Calculated properties

## InAl5N6 (space group P3m1), on the lattice of InGa5N6
PBEsol results
orientationally averaged effective hole mass (harmonic average): 0.726 m₀

## CaLa2S4 (space group I-42d), +2% biaxial strain in the (001) plane
PBEsol results
cell length a: 8.718 Å
unit cell dimension c: 8.483 Å
crystallographic density D_x: 4.596 g/cm3
mean nearest-neighbor separation: 2.876 Å
shortest La–neighbor distance in the first coordination shell: 2.868 Å
longest La bond length in the first coordination shell: 3.170 Å
expt.: unstrained CaLa2S4 (Th3P4 type, I-43d): density = 4.52 g/cm³ (X-ray)